Calculated properties

Ta2O5 (amorphous), reaction Ta-O + H2 → Ta-H + H-O of one molecule with one Ta-O bond, product of attack at the Ta of one TaO6 unit, on a typical 2.05 Å bond whose leaving O was shared by 3 Ta at 108° and 124° to it by r2SCAN+rVV10 (remark: a learned potential made the glass; reducing the cations instead may be far more favourable; the attacked bond doesn't fully break) => Ta–O distance for the scissile bond (attacked to departing atom) 2.27 Å, d(Ta–H) between the attacked atom and the attacking atom from the molecule 1.87 Å, H(attacking)–H(transferred) distance 3.30 Å, distance between the leaving-group oxygen and the transferring hydrogen 0.98 Å